First-principles data

At the r2SCAN+U level, a neutral V_O center in double perovskite Ba2NiWO6 shows a change of the net moment by a vacancy of 0.00 μB.
According to DFT (r2SCAN), a neutral O vacancy in La3HgO2 [Immm] has a change of the net moment by a vacancy of 0.00 μB.
At the DFT (r2SCAN) level, a neutral O vacancy in WO3 [P4/nmm] shows a change of the net moment by a vacancy of 0.00 μB.
At the r2SCAN+rVV10 level, a neutral Mn vacancy in Mg3MnTe4 [P-4m2] shows a change of the net moment by a vacancy of 3 μB.
At the DFT (r2SCAN) level, a neutral Pd vacancy in Pd2Ga [Pnma] shows a change of the net moment by a vacancy of 0.00 μB.
At the DFT (r2SCAN) level, a neutral V_Cd center in rhombohedral MgCdO2 [R-3m] shows a change of the net moment by a vacancy of 1.98 μB.
According to r2SCAN+rVV10, a neutral V_Se center in rhombohedral Sn2Te2Se [R-3m] has a change of the net moment by a vacancy of 0.00 μB.
According to DFT (r2SCAN), a neutral V_O center in rhombohedral ZnNiAl4O8 [R3m] has a change of the net moment by a vacancy of 0.00 μB.